- the CsCl-type NiAl(110) / about 10 Å of melt-quenched TaN / CsCl-type NiAl(110) junction, the lowest in energy of 3 small samples, listed from the bottom up, close-packed rows parallel: r2SCAN (remark: a learned potential made the glass) net Bader charge per area of the lower NiAl -0.2 e/nm², net Bader charge per area of the TaN -0.6 e/nm², net Bader charge per area of the upper NiAl 0.8 e/nm²
- CsCl-type NiAl(110) / 6 atomic planes of Ta-terminated anti-CdI2-type Ta2N(0001) / CsCl-type NiAl(110) junction, listed from the bottom up, matched at 8:11:8 surface cells, strained by up to 3.2%, each crystal's close-packed rows turned from the last one's by 8° then 8°: r2SCAN (remark: an idealized interface) net Bader charge per area of the lower NiAl -1.2 e/nm², net Bader charge per area of the Ta2N 2.3 e/nm², net Bader charge per area of the upper NiAl -1.2 e/nm²